[r²SCAN+SOC] YCuAl4Ge2 (space group R-3m): E_f = -0.43 eV atom⁻¹